Relaxed structures from a DFT study of Al on Si's site at the C core of the 30° Shockley partial in SiC (F-43m)

They can include metastable forms and reference structures, such as a clean host or a free molecule. Learned potentials proposed many of the starting structures, and made any amorphous part.

The defect in the dipole's cell (AlC288Si287, charge +1), relaxed in r2SCAN:
576
Lattice="16.4965 -15.1155 0.7512 15.6266 15.1155 -0.6638 0 0 12.3218" pbc="T T T"
C 9.606 7.228 -0.272
Si 20.336 5.355 -0.161
C 20.322 7.227 -0.17
Si 11.4 7.846 -0.19
Si 22.091 7.862 -0.226
C 11.42 9.749 -0.175
Si 13.273 2.822 -0.088
Si 18.613 2.835 -0.067
C 13.224 4.71 -0.139
C 18.574 4.715 -0.117
Si 14.999 5.337 -0.118
C 14.985 7.224 -0.134
Si 16.764 7.851 -0.129
C 16.769 9.736 -0.108
Si 13.218 10.366 -0.115
Si 18.547 10.363 -0.126
C 18.565 12.244 -0.077
Si 11.666 0.299 0.045
Si 16.94 0.314 0.047
C 16.858 2.198 -0.043
C 13.261 12.263 -0.049
Si 15.067 12.896 -0.027
C 9.98 -0.38 0.114
C 15.184 -0.319 0.061
C 13.506 -2.836 0.169
Si 9.992 -2.254 0.228
Si 20.643 -2.197 0.195
C 22.518 -5.328 0.319
C 24.324 -2.759 0.342
Si 8.253 -4.812 0.365
Si 24.312 -4.697 0.39
C 8.274 -2.996 0.36
C 6.464 -5.395 0.453
Si 4.704 -2.234 0.543
Si 26.156 -2.21 0.616
C 4.725 -0.347 0.649
Si 3.044 0.32 0.734
C 31.673 -0.322 0.835
C 26.324 -0.302 0.861
Si 29.929 0.322 0.878
C 3.212 2.211 0.894
Si 5.044 2.812 0.972
Si 26.557 2.913 1.112
C 5.095 4.715 1.052
Si 24.766 0.518 1.192
C 26.549 4.768 1.159
Si 6.912 5.321 1.202
Si 8.705 7.864 1.244
C 7.362 -0.499 1.259
C 8.819 2.118 1.256
C 24.781 2.311 1.26
C 10.524 4.701 1.33
Si 22.994 5.389 1.291
C 22.987 7.249 1.298
Si 10.549 2.798 1.378
Si 21.258 2.861 1.415
C 15.903 4.711 1.431
C 21.237 4.733 1.373
Si 12.305 5.328 1.383
Si 17.672 5.342 1.421
C 12.303 7.226 1.363
C 17.657 7.224 1.408
Si 14.089 7.849 1.403
Si 19.429 7.854 1.38
C 14.103 9.743 1.425
C 19.429 9.73 1.396
Si 15.891 10.368 1.442
C 14.184 2.195 1.48
C 19.52 2.206 1.48
Si 15.947 2.826 1.482
C 15.93 12.259 1.5
Si 17.721 12.895 1.49
C 12.53 -0.327 1.624
C 17.861 -0.317 1.602
C 23.209 -0.281 1.609
Si 9 0.284 1.561
Si 14.279 0.31 1.591
Si 19.608 0.326 1.58
C 14.398 -12.9 1.68
Si 16.19 -12.27 1.661
C 16.231 -10.38 1.724
Si 18.023 -9.755 1.738
Si 16.224 -4.718 1.741
C 16.181 -2.832 1.695
Si 12.61 -2.208 1.709
Si 17.947 -2.204 1.695
Si 12.701 -9.728 1.77
C 12.693 -7.855 1.793
C 18.034 -7.862 1.764
Si 14.471 -7.227 1.763
Si 19.824 -7.241 1.801
C 14.45 -5.346 1.753
C 19.816 -5.342 1.785
Si 10.89 -4.732 1.815
Si 21.603 -4.716 1.835
C 10.858 -2.857 1.781
C 21.577 -2.811 1.778
Si 7.358 -2.295 1.839
Si 23.363 -2.187 1.821
C 23.409 -7.873 1.912
Si 9.138 -7.243 1.894
C 9.126 -5.381 1.908
C 25.216 -5.329 1.966
Si 5.576 -4.76 2.007
C 5.588 -2.894 2.034
Si 27.021 -4.736 2.104
Si 5.776 0.285 2.107
C 27.053 -2.825 2.168
Si 28.876 -2.22 2.246
C 2.183 -0.327 2.27
Si 0.442 0.316 2.316
C 28.99 -0.317 2.392
Si 27.277 0.365 2.461
C 5.889 2.127 2.477
C 27.377 2.24 2.632
Si 25.668 5.389 2.724
Al 7.806 2.732 2.806
Si 23.871 2.924 2.826
C 7.811 4.75 2.76
C 23.89 4.769 2.814
Si 9.589 5.322 2.839
C 9.616 7.242 2.809
C 13.219 4.706 2.941
Si 20.336 5.357 2.92
C 14.986 7.224 2.947
C 20.323 7.231 2.909
Si 11.401 7.854 2.889
Si 22.093 7.871 2.851
C 11.419 9.76 2.905
C 11.485 2.181 2.971
C 16.859 2.198 3.034
C 22.157 2.234 2.96
Si 13.258 2.816 2.996
Si 18.611 2.836 3.012
C 18.574 4.717 2.962
Si 14.996 5.334 2.962
Si 16.765 7.852 2.952
C 16.775 9.74 2.972
Si 13.215 10.37 2.965
Si 18.557 10.368 2.954
C 13.253 12.268 3.03
C 18.597 12.256 3.002
C 15.197 -0.321 3.136
C 20.522 -0.309 3.148
Si 11.58 0.303 3.137
Si 16.945 0.313 3.122
Si 22.237 0.37 3.091
Si 15.057 12.896 3.052
C 17.051 -12.905 3.192
Si 13.543 -12.253 3.24
Si 18.856 -12.279 3.204
C 13.515 -2.841 3.248
Si 15.273 -2.205 3.222
C 9.794 -0.347 3.216
C 13.568 -10.372 3.296
C 18.903 -10.385 3.278
Si 20.707 -9.77 3.334
Si 15.354 -9.745 3.275
C 15.356 -7.859 3.299
Si 11.805 -7.232 3.346
Si 17.14 -7.234 3.301
C 11.788 -5.36 3.34
C 17.124 -5.345 3.29
Si 13.554 -4.721 3.294
Si 18.905 -4.722 3.309
C 18.864 -2.829 3.259
Si 9.944 -2.214 3.313
Si 20.636 -2.201 3.28
C 10.033 -7.87 3.405
C 20.72 -7.866 3.356
Si 22.516 -7.247 3.434
C 22.517 -5.331 3.405
C 24.317 -2.765 3.43
C 6.456 -5.376 3.531
Si 8.218 -4.73 3.45
Si 24.311 -4.703 3.475
C 8.18 -2.82 3.451
Si 4.768 -2.243 3.621
Si 26.147 -2.21 3.702
C 4.939 -0.359 3.714
Si 3.146 0.304 3.802
C 26.296 -0.296 3.94
C 31.639 -0.322 3.914
Si 29.9 0.326 3.962
C 3.241 2.196 3.988
Si 5.067 2.797 4.022
C 5.102 4.705 4.126
Si 26.548 2.914 4.209
C 26.546 4.768 4.245
Si 6.913 5.321 4.253
Si 8.706 7.864 4.321
Si 24.752 0.52 4.364
C 24.771 2.314 4.353
C 10.517 4.69 4.411
Si 22.989 5.391 4.373
C 12.301 7.224 4.442
C 22.985 7.25 4.37
C 8.811 2.09 4.495
Si 10.552 2.781 4.488
Si 21.25 2.86 4.505
C 15.904 4.71 4.511
C 21.233 4.732 4.452
Si 12.302 5.324 4.462
Si 17.672 5.341 4.502
C 17.657 7.223 4.488
Si 14.088 7.848 4.482
Si 19.428 7.852 4.461
C 14.103 9.742 4.503
C 19.428 9.728 4.48
Si 15.892 10.368 4.519
C 14.186 2.194 4.557
C 19.511 2.206 4.559
Si 15.949 2.826 4.56
C 15.93 12.259 4.573
Si 17.723 12.895 4.561
Si 16.184 -12.268 4.744
C 12.536 -0.33 4.673
C 17.845 -0.319 4.679
C 23.183 -0.286 4.684
Si 14.283 0.309 4.652
Si 19.588 0.323 4.663
C 14.387 -12.899 4.762
C 16.227 -10.38 4.806
Si 18.02 -9.754 4.818
C 18.031 -7.862 4.845
Si 14.469 -7.228 4.845
C 14.448 -5.347 4.836
Si 16.221 -4.72 4.823
C 10.858 -2.86 4.836
C 16.176 -2.834 4.776
Si 12.61 -2.211 4.776
Si 17.94 -2.205 4.776
Si 8.949 0.263 4.84
Si 12.699 -9.729 4.855
C 12.691 -7.855 4.876
Si 19.823 -7.242 4.882
C 19.814 -5.344 4.867
Si 10.89 -4.734 4.881
Si 21.6 -4.717 4.919
C 21.571 -2.813 4.861
Si 23.354 -2.185 4.91
C 23.409 -7.872 5.008
Si 9.137 -7.246 4.954
C 9.127 -5.385 4.952
C 25.216 -5.33 5.05
Si 5.574 -4.767 5.098
C 5.578 -2.906 5.147
Si 7.34 -2.294 5.102
Si 27.018 -4.729 5.186
C 27.046 -2.816 5.255
Si 28.87 -2.216 5.329
C 2.192 -0.326 5.313
Si 0.446 0.317 5.37
Si 5.727 0.291 5.36
C 28.973 -0.314 5.479
Si 27.251 0.365 5.588
C 5.959 2.175 5.591
C 7.345 -0.494 5.683
C 27.37 2.241 5.721
C 7.809 4.668 5.847
Si 25.657 5.398 5.81
Si 7.819 2.745 5.877
Si 23.864 2.932 5.924
C 23.879 4.783 5.891
Si 9.603 5.311 5.92
C 9.607 7.228 5.889
Si 22.091 7.861 5.931
C 22.148 2.228 6.036
C 13.224 4.71 6.021
C 18.573 4.715 6.043
Si 15 5.337 6.042
Si 20.335 5.354 6.001
C 14.986 7.225 6.027
C 20.322 7.226 5.99
Si 11.4 7.849 5.967
Si 16.764 7.851 6.032
C 11.418 9.754 5.982
Si 13.217 10.369 6.043
Si 18.548 10.363 6.034
C 11.519 2.183 6.061
C 16.856 2.196 6.116
Si 13.276 2.822 6.08
Si 18.61 2.834 6.095
C 16.77 9.737 6.052
C 18.568 12.246 6.083
C 13.259 12.266 6.105
Si 15.065 12.897 6.129
C 15.181 -0.321 6.219
C 20.49 -0.307 6.212
Si 11.672 0.299 6.211
Si 16.936 0.312 6.204
Si 22.214 0.351 6.172
C 17.053 -12.905 6.268
Si 13.535 -12.255 6.325
Si 18.857 -12.278 6.281
C 13.504 -2.837 6.33
C 18.856 -2.833 6.338
Si 15.266 -2.205 6.303
C 9.985 -0.377 6.291
C 13.566 -10.374 6.378
C 18.904 -10.386 6.354
Si 20.709 -9.776 6.408
Si 15.352 -9.746 6.356
C 15.356 -7.861 6.38
C 20.72 -7.871 6.435
Si 11.8 -7.226 6.428
Si 17.139 -7.236 6.382
C 11.778 -5.352 6.421
C 17.122 -5.348 6.37
Si 13.549 -4.718 6.375
Si 18.901 -4.724 6.39
Si 9.993 -2.254 6.395
Si 20.624 -2.197 6.359
C 10.024 -7.853 6.487
Si 22.514 -7.246 6.516
C 22.516 -5.331 6.488
Si 8.255 -4.814 6.525
C 8.276 -2.998 6.521
C 24.316 -2.765 6.51
C 6.465 -5.396 6.611
Si 24.31 -4.698 6.557
Si 4.709 -2.233 6.703
Si 26.142 -2.184 6.798
C 4.735 -0.339 6.812
Si 3.05 0.318 6.895
C 31.667 -0.322 6.985
Si 29.922 0.324 7.037
C 26.28 -0.278 7.071
C 3.235 2.209 7.066
Si 5.065 2.816 7.123
C 5.098 4.711 7.215
Si 26.522 2.911 7.294
C 26.544 4.771 7.325
Si 6.907 5.309 7.347
C 7.37 -0.504 7.421
C 24.747 2.353 7.422
Si 8.707 7.861 7.403
C 8.79 2.142 7.5
C 10.526 4.699 7.492
C 21.235 4.732 7.534
Si 12.311 5.329 7.542
Si 22.989 5.399 7.454
C 12.302 7.226 7.522
C 22.985 7.257 7.455
Si 19.43 7.854 7.541
C 14.19 2.194 7.644
C 19.514 2.206 7.642
Si 10.568 2.802 7.552
Si 15.952 2.826 7.645
Si 21.257 2.857 7.583
C 15.905 4.711 7.592
Si 17.674 5.342 7.583
C 17.658 7.224 7.569
Si 14.089 7.849 7.563
C 14.103 9.743 7.584
C 19.43 9.731 7.557
Si 15.891 10.369 7.601
Si 17.721 12.895 7.649
C 23.086 -0.308 7.692
Si 9.005 0.267 7.739
Si 19.589 0.323 7.739
Si 24.718 0.536 7.749
C 15.93 12.26 7.658
C 14.393 -12.9 7.84
Si 16.186 -12.27 7.823
C 12.534 -0.328 7.789
C 17.846 -0.319 7.761
Si 14.284 0.31 7.754
C 16.229 -10.381 7.885
Si 18.021 -9.756 7.898
Si 12.695 -9.729 7.934
C 18.031 -7.864 7.925
Si 14.468 -7.228 7.924
C 14.448 -5.347 7.914
C 19.81 -5.348 7.947
Si 16.221 -4.72 7.902
C 10.86 -2.858 7.946
C 16.175 -2.835 7.855
C 21.555 -2.822 7.939
Si 12.613 -2.21 7.872
Si 17.94 -2.206 7.855
C 12.691 -7.855 7.954
Si 19.821 -7.244 7.962
Si 10.891 -4.733 7.977
Si 21.594 -4.719 7.999
Si 7.361 -2.303 8.001
Si 23.329 -2.17 7.967
C 23.414 -7.888 8.082
Si 9.137 -7.241 8.056
C 9.127 -5.38 8.069
C 25.218 -5.333 8.128
Si 5.577 -4.762 8.167
C 5.59 -2.895 8.195
Si 27.023 -4.733 8.263
C 27.06 -2.828 8.329
Si 5.798 0.274 8.271
Si 28.883 -2.218 8.406
C 2.184 -0.327 8.426
Si 0.443 0.317 8.472
C 29.022 -0.32 8.551
Si 27.302 0.336 8.637
C 5.987 2.152 8.66
C 27.375 2.23 8.793
C 7.812 4.662 8.929
Si 25.663 5.397 8.889
Si 7.821 2.737 8.951
Si 23.885 2.961 8.993
C 23.878 4.804 8.979
Si 9.605 5.311 9.004
C 9.607 7.225 8.97
Si 11.401 7.847 9.049
Si 22.094 7.873 9.013
C 11.489 2.181 9.135
C 22.166 2.23 9.12
C 13.22 4.706 9.102
C 18.576 4.717 9.125
Si 14.999 5.335 9.123
Si 20.338 5.358 9.081
C 14.986 7.225 9.108
C 20.324 7.232 9.071
Si 16.766 7.853 9.113
C 16.775 9.741 9.132
C 11.418 9.75 9.063
Si 13.215 10.367 9.125
Si 18.558 10.369 9.115
Si 22.218 0.342 9.236
C 16.863 2.198 9.198
Si 13.267 2.817 9.159
Si 18.615 2.836 9.175
C 13.257 12.263 9.19
C 18.597 12.258 9.162
Si 15.06 12.896 9.212
C 17.056 -12.904 9.35
C 15.201 -0.322 9.301
C 20.493 -0.309 9.307
Si 11.587 0.3 9.301
Si 16.948 0.313 9.288
Si 13.533 -12.257 9.4
Si 18.86 -12.277 9.364
C 18.905 -10.384 9.439
Si 15.351 -9.745 9.435
C 13.517 -2.842 9.411
C 18.857 -2.832 9.42
Si 15.275 -2.206 9.384
Si 20.626 -2.198 9.439
C 9.795 -0.347 9.383
C 13.567 -10.373 9.456
Si 20.706 -9.769 9.497
C 15.355 -7.859 9.459
C 20.721 -7.867 9.516
Si 11.806 -7.23 9.507
Si 17.138 -7.234 9.461
C 11.79 -5.36 9.501
C 17.122 -5.346 9.451
Si 13.555 -4.721 9.456
Si 18.902 -4.723 9.47
Si 9.947 -2.219 9.478
C 10.034 -7.863 9.568
Si 22.517 -7.249 9.595
C 22.521 -5.331 9.564
Si 8.219 -4.731 9.613
Si 24.315 -4.69 9.632
C 8.181 -2.82 9.613
C 24.33 -2.748 9.579
C 6.457 -5.375 9.693
Si 4.768 -2.242 9.781
Si 26.178 -2.194 9.871
C 4.942 -0.351 9.87
Si 3.145 0.303 9.96
C 31.654 -0.324 10.073
Si 29.919 0.322 10.121
Si 24.783 0.533 10.131
C 3.255 2.197 10.14
C 26.423 -0.315 10.171
Si 5.077 2.805 10.207
C 5.103 4.707 10.289
Si 26.546 2.916 10.369
C 26.554 4.776 10.405
Si 6.909 5.308 10.434
C 24.788 2.347 10.506
Si 22.991 5.4 10.536
C 22.985 7.257 10.538
Si 8.706 7.861 10.484
C 8.748 2.127 10.573
Si 10.551 2.789 10.639
C 10.517 4.69 10.575
C 21.236 4.734 10.615
Si 12.306 5.324 10.626
C 12.3 7.222 10.604
C 17.657 7.223 10.649
Si 14.088 7.847 10.644
Si 19.429 7.853 10.622
C 19.427 9.728 10.642
C 14.191 2.194 10.718
C 19.519 2.207 10.725
Si 15.952 2.826 10.722
Si 21.262 2.86 10.656
C 15.905 4.711 10.672
Si 17.674 5.342 10.663
C 14.102 9.741 10.665
Si 15.891 10.368 10.681
C 15.93 12.259 10.735
Si 17.722 12.896 10.722
C 12.54 -0.331 10.834
C 23.217 -0.268 10.808
Si 14.286 0.309 10.815
Si 19.598 0.325 10.826
C 14.393 -12.9 10.917
Si 16.184 -12.267 10.9
C 16.179 -2.833 10.94
Si 12.612 -2.212 10.938
Si 17.944 -2.204 10.939
C 17.854 -0.317 10.851
C 16.229 -10.378 10.965
Si 18.021 -9.751 10.979
Si 12.701 -9.726 11.014
C 12.695 -7.852 11.037
C 18.032 -7.859 11.004
Si 14.471 -7.226 11.006
Si 19.823 -7.239 11.043
C 14.45 -5.345 10.997
C 19.816 -5.34 11.026
Si 10.892 -4.736 11.042
Si 16.223 -4.718 10.984
C 10.861 -2.864 10.996
C 21.578 -2.807 11.015
Si 23.363 -2.155 11.047
Si 8.932 0.264 10.992
Si 9.138 -7.242 11.116
C 9.127 -5.383 11.114
Si 21.604 -4.71 11.075
C 23.414 -7.888 11.16
C 25.217 -5.331 11.207
Si 5.573 -4.767 11.26
Si 27.024 -4.74 11.347
C 5.577 -2.904 11.307
Si 7.338 -2.293 11.264
C 27.064 -2.84 11.417
Si 28.885 -2.218 11.493
C 2.192 -0.326 11.473
Si 0.448 0.316 11.531
Si 5.719 0.292 11.528
C 29.023 -0.319 11.651
Si 27.301 0.345 11.698
C 7.339 -0.491 11.842
C 5.952 2.175 11.76
C 27.389 2.232 11.872
Si 23.893 2.93 12.043
C 7.806 4.67 12.012
Si 25.665 5.401 11.965
Si 7.813 2.744 12.052
C 23.889 4.781 12.058
Si 9.6 5.312 12.089
C 11.514 2.183 12.206
C 22.17 2.24 12.199
Si 22.261 0.373 12.292
C 17.051 -12.904 12.422
Si 18.854 -12.276 12.437
C 20.537 -0.304 12.387
Si 13.544 -12.256 12.481
C 13.571 -10.373 12.537
C 18.904 -10.383 12.512
Si 15.355 -9.744 12.516
C 15.359 -7.859 12.541
Si 17.142 -7.233 12.542
C 17.127 -5.344 12.532
Si 13.55 -4.717 12.536
Si 18.907 -4.72 12.55
C 18.869 -2.827 12.5
Si 15.268 -2.203 12.465
Si 20.708 -9.771 12.576
C 10.026 -7.85 12.648
C 20.721 -7.867 12.593
Si 11.803 -7.225 12.588
C 11.78 -5.351 12.582
Si 22.516 -7.245 12.673
